Computed values

compound	symmetry	theory	remark	result
Gd6TeO12	R-3	SevenNet-l3i5 (machine-learned potential)	-	elastic constant C44 65.16 GPa; Poisson's ratio (Hill average) 0.304; longitudinal speed of sound in a polycrystal 5.355 km/s; transverse speed of sound in a polycrystal 2.844 km/s; elastic Debye temperature 387.8 K
Bi3AsSe3Te3	R3m	rVV10	-	formation energy -0.24 eV per atom
ZrVB4	P6/mmm	rVV10	-	formation energy -0.77 eV per atom
InAl2P2Sb	Cm	PET-OMAD-S (machine-learned potential)	-	volume 24.5 Å³ per atom
Al3 B1 W8	P422	r²SCAN	-	density 14.91 g/cm³; mean distance to the nearest neighbour 2.458 Å; lattice constant a 5.962 Å; lattice constant c 4.895 Å; mean distance from B to its 10 nearest neighbours 2.460 Å; mean distance from Al to its 10 nearest neighbours 2.560 Å
Bi2 Ge3 Se1 Te5	R3m	rVV10	-	lowest optical phonon at the zone centre (negative if imaginary) 23.58 cm⁻¹
Sc2CuPdAl2	C2/m	HSE06	-	volume 16.8 Å³ per atom
Mn1 Nb4	I4/m	PET-OMat-S (machine-learned potential)	without LO-TO splitting	highest zone-center phonon frequency 241 cm⁻¹